First-principles data

compound	space group	case	method	remark	highest zone-center phonon [cm-1]
LaCa2AsO6	P2_1/c	-	MACE-MPA-0 (machine-learned potential)	without LO-TO splitting	664
Ba3O	Cmme	-	MACE-MPA-0 (machine-learned potential)	without LO-TO splitting	393
Fe2NbMn3	P4/mmm	-	DFT-PBEsol	without LO-TO splitting	284
RaCaScNbO6	F-43m	-	DFT-PBEsol	without LO-TO splitting	813
Hf3ZrO8	Amm2	+3% biaxial strain in the (001) plane	DFT-PBEsol	without LO-TO splitting	631
W2Mo5	I4/mmm	-	SevenNet-l3i5 (machine-learned potential)	without LO-TO splitting	186
IrV7	Im-3m	-	DFT-PBEsol	without LO-TO splitting	311
In3Y6O2	I4/mmm	-	MACE-MPA-0 (machine-learned potential)	without LO-TO splitting	299
TiMoIr4Ag2	P-4m2	-	SevenNet-0 (machine-learned potential)	without LO-TO splitting	182
ordered Na0.5Li0.5NbTe2	P-3m1	-	DFT-PBEsol	without LO-TO splitting	319
TlHBr2	I4/mcm	-	DFT-PBEsol	without LO-TO splitting	940
ZnRu4Nb3	R-3m	-	PET-OMat-S (machine-learned potential)	without LO-TO splitting	207
CSe2	Pnma	-	rVV10	without LO-TO splitting	1243
TiSiP	P4/nmm	-	DFT-PBEsol	without LO-TO splitting	462
C4F12O5Sb2	C2/c	-	rVV10	without LO-TO splitting	1576
CoAu2AgIn	P3m1	-	MACE-MPA-0 (machine-learned potential)	without LO-TO splitting	187
PtNiMo5Ti	Pmm2	-	EAM (force field)	without LO-TO splitting	415
Ni3W	Pm-3n	-	PET-OMat-S (machine-learned potential)	without LO-TO splitting	400
C18H16S2	P2_1/c	-	rVV10	without LO-TO splitting	3107
Sn2CuNi8In	P3m1	-	MACE-MPA-0 (machine-learned potential)	without LO-TO splitting	214
AlIrNbLi	F-43m	-	DFT (LDA)	without LO-TO splitting	463
Fe8Ta3Mg	R3m	-	EAM (force field)	without LO-TO splitting	420
ZrLuSi2	Amm2	-	DFT-HSE06	without LO-TO splitting	366
Ta2WGe2	P4/mbm	-	PET-OMat-S (machine-learned potential)	without LO-TO splitting	279